Q: What does PBEsol give for δ-NTi (+0.5% biaxial strain in the (110) plane)?
A: The λep is 0.685 and the electronic mean free path at room temperature is 4.199 nm.